Within ωB97M-V/SMD//B3LYP-D4 with 12 explicit outer waters, the aqueous [Fe(OH)3(H2O)]⁻ ion (tetrahedral, quintet) is found to have a mean total outer-water charge ⟨Q_IAO⟩ of -0.43 e.

the aqueous [Al(OH)4]⁻ ion (singlet tetrahedral complex) was studied in ωB97M-V/SMD//B3LYP-D4 with 12 explicit outer waters, where its mean total outer-water charge ⟨Q_IAO⟩ equals -0.27 e.